Calculated properties

(101) surface of α-cristobalite SiO2 with 4.9 Q³ silanols/nm², band of the antisymmetric C-H stretch of CH2 bonded to C and N (2 modes per cell) at the reacting site after the step O-SiMe3* + SiH2(NEt2)2 → O-SiH2(NEt2)* + SiMe3(NEt2) (earlier: SiMe3(NMe2) binds at O-H and loses NMe2 as HNMe2), A_cell = 1.6 nm² by DFT (PBEsol) (remark: not checked against measurements; the product may have lower forms; rough, from few k-points) → sum of the two in-plane components of the infrared intensity per cell 28 km/mol